DFT results

We ran PBEsol on a neutral vacancy on the B sublattice in AlBN$_2$ in P3m1 (36-atom cell) (remark: doubtful: the moment doesn't fit the electron count, so bands are partly filled on this k-mesh) and found that its net spin magnetic moment per cell is 1.222 Bohr magnetons and its largest on-site spin moment is 0.248 Bohr magnetons.
We ran HSE06 on a Ni dopant on an Au site (site 2 of 2) in Au$_3$Cu in Pmmn (1 in 24) (remark: doubtful: it includes the strain energy of another functional's geometry) and found that its ΔE$_{sub}$ is 0.52 eV.
We ran GW (G₀W₀@HSE06) on N substituting for P (site 3 of 3) in In3Al2P3Sb2 in Cm (1 in 9) and found that its computed widest band gap in the vicinity of the Fermi level is 0.728 eV and its computed energy gap between occupied and unoccupied states is 0.728 eV.
We ran WC on a (110) film of MgSbSe2Br (about 11 Å thick (on the ordered crystal's own axes), with Cl for the outermost Br) and found that its ionisation energy is 5.75 eV.
When PtNi$_2$Ga in I$\bar{4}$m2 is calculated with HSE06 (remark: doubtful: it includes the strain energy of another functional's geometry), the enthalpy of formation is -0.38 eV per atom.
When Hf$_2$ZrTaSi$_2$ in Fmm2 is calculated with r²SCAN, the enthalpy of formation is -0.74 eV per atom.
When the (100) surface of NbCo5 in Cmmm (7.1 Å film) is calculated with r²SCAN, the density of electronic states g(E) within roughly 0.2 eV on either side of the Fermi level is 0.763 states/eV per atom, the spin polarization near the Fermi level is -16.41 % and the largest on-site spin moment is 1.978 Bohr magnetons.
We ran WC on ordered Ga$_{0.2}$In$_{0.8}$As$_{0.2}$P$_{0.2}$Sb$_{0.6}$ in Pm (remark: doubtful: it includes the strain energy of another functional's geometry) and found that its formation energy referenced to the R3m phases of GaIn$_4$As$_2$Sb$_3$ and GaIn$_4$P$_2$Sb$_3$ is -0.312 meV/atom.
When the CsIO$_3$(110) surface in Pmn2$_1$ (15.0 Å film) is calculated with r²SCAN, the specific surface energy is 0.26 J m-2.
When the Fe$_2$Mo(10$\bar{1}$0) surface in P6$_3$/mmc (4.0 Å film) is calculated with r²SCAN, the net spin moment is 1.98 μB/atom.
We ran MACE-MPA-0 (machine-learned potential) on La6NO5 in C2/m and found that its enthalpy of formation is -2.76 eV per atom.
When NpAsS in P4/nmm is calculated with r²SCAN, the average volume per atom is 21.4 Å³/atom.
When a Ti dopant on a Nb site (next to 2 As and 4 P) in ordered Ta$_{0.25}$Nb$_{0.75}$As$_{0.5}$P$_{0.5}$ in P1 (1 in 9) is calculated with vdW-DF-cx (remark: doubtful: it includes the strain energy of another functional's geometry), the ΔE$_{sub}$ is -0.08 eV.
When the ScMnRh$_2$(110) surface in Fm$\bar{3}$m (6.5 Å film) is calculated with HSE06, the density of electronic states g(E) within roughly 0.2 eV on either side of the Fermi level is 0.382 states/eV per atom, the spin polarization near the Fermi level is -15.47 % and the largest on-site spin moment is 4.426 Bohr magnetons.
We ran r²SCAN+D4 on the BaS$_3$(010) surface in Aea2 (8.6 Å film) and found that its specific surface energy is 0.34 J m-2.
We ran r²SCAN on the (010) surface of Ba3Ga2Ge2 in Immm (7.5 Å film) and found that its density of electronic states g(E) within roughly 0.2 eV on either side of the Fermi level is 0.608 states/eV per atom.
We ran PET-OMAD-S (machine-learned potential) on Ti$_4$GaSn in P$\bar{6}$m2 and found that its lowest q = 0 optical phonon frequency ν$_{opt}$ (minus sign if imaginary) is 81.69 cm⁻¹.
We ran SOGGA on the Ca$_2$Mg$_3$Au$_2$Ga(010) surface in Cm (8.7 Å film) (remark: doubtful) and found that its density of electronic states g(E) within roughly 0.2 eV on either side of the Fermi level is 0.613 states/eV per atom.
When a Ga dopant on a Sb site (next to 6 Se) in Sb$_2$Se$_2$Te in R3m (1 in 14) is calculated with r²SCAN+rVV10, the lattice parameter along the a axis is 4.093 angstrom, the c-axis length is 29.55 angstrom, the ⟨d⟩ from the doped site to its 6 NNs is 2.678 angstrom and the change in average atomic volume is -1.247 %.
We ran LDA on a neutral vacancy on the Zn sublattice (site 3 of 3) in CdZn$_5$O$_6$ in C2/m (24-atom cell) (remark: doubtful: the moment doesn't fit the electron count, so bands are partly filled on this k-mesh) and found that its net spin magnetic moment per cell is 1.798 Bohr magnetons and its largest on-site spin moment is 0.148 Bohr magnetons.
When CaMgS$_2$O$_8$ in P$\bar{3}$m1 is calculated with PBEsol, the enthalpy of formation is -2.18 eV per atom.
We ran r²SCAN on the (110) surface of MnAlSi in I4mm (8.5 Å film) and found that its specific surface energy is 1.65 J m-2.
We ran TASK on the (10-10) surface of LiRhS2 in P-3m1 (6.2 Å film) and found that its computed bandgap energy is 0.58 eV.
When a Pb dopant on a Sb site in Pt$_5$SnSb in P4/mmm (1 in 4) is calculated with r²SCAN, the lattice parameter along the a axis is 4.019 angstrom, the c-axis length is 7.676 angstrom, the ⟨d⟩ from the doped site to its 8 NNs is 2.757 angstrom and the change in average atomic volume is 0.702 %.
When a neutral vacancy on the Y sublattice (16-fold site) in Y$_3$Cu$_7$Zn$_2$ in C2/m (36-atom cell, from the pure elements) is calculated with vdW-DF3-opt1 (remark: doubtful: it includes the strain energy of another functional's geometry), the formation energy is 1.78 eV.
We ran LDA on a Cr dopant on a Nb site (site 2 of 2) in Nb$_2$C in Pnma (1 in 16) and found that its density of electronic states g(E) within roughly 0.4 eV on either side of the Fermi level is 0.489 states/eV per atom.
We ran PBEsol on the CaAuZn$_3$(110) surface in Cmcm (20.5 Å film) and found that its specific surface energy is 0.87 J m-2.
When a neutral vacancy on the Cd sublattice in CdIn$_2$GeN$_4$ in I$\bar{4}$2m (32-atom cell) is calculated with r²SCAN, the net spin magnetic moment per cell is 2 Bohr magnetons and the largest on-site spin moment is 0.374 Bohr magnetons.
We ran PET-MAD-S 1.6+D3(BJ) (machine-learned potential) on a neutral Sb-on-Al antisite (site 1 of 2) in In$_2$GaAl$_3$Sb$_6$ in Pmm2 (48-atom cell, from the pure elements) and found that its formation energy is 1.53 eV.
When FInO3Se in P2_1/m, no. 11 is calculated with HSE03, the CBM effective mass is 0.57 mₑ.
We ran PBEsol on an Ag dopant on an Au site in LaAuBi$_2$ in P4/nmm (1 in 8) and found that its ΔE$_{sub}$ is 0.20 eV.
We ran PET-OMat-S (machine-learned potential) on CaPdAuAg in I$\bar{4}$m2 and found that its modulus of rigidity (Hill average) is 34.42 GPa, its modulus of elasticity (Hill average) is 90.45 GPa, its elastic constant C$_{11}$ is 106.9 GPa, its elastic constant C$_{12}$ is 61.55 GPa, its elastic constant C$_{13}$ is 68.31 GPa and its elastic constant C$_{33}$ is 123.3 GPa.